* Bi₃SbIn₄O₁₂ (space group Pm): r²SCAN+D4 (remark: doubtful: it includes the strain energy of another functional's geometry) formation energy referenced to the Pnma phases of BiInO₃ and SbInO₃ 3.168 meV atom⁻¹